DFT results

Task: estimate the PBEsol on HSE06 geometries result for a technetium interstitial defect in diamond cubic elemental silicon (Fd-3m) (charge 0, spin 1/2, about D2d symmetry, nucleus: Si with 4 Si at 2.36 Å, 6.08 Å from the atom with the most spin, mean of 8 alike) (remark: not a gapped ground state in this method; sensitive to the k-mesh).
Answer: integrated spin magnetization in the atom's Voronoi volume 0.004 electrons